1. BaNiC2 (P4/mmm): r²SCAN total magnetic moment per atom 0.0 μ_B/atom
2. Co2CuGe3 (Pmc21): r²SCAN total magnetic moment per atom 0.0 μ_B/atom
3. SrMn2GaAsO3 (I4mm): r²SCAN total magnetic moment per atom 0.0 μ_B/atom
4. HfWO4 (I-4m2): r²SCAN total magnetic moment per atom 0.0 μ_B/atom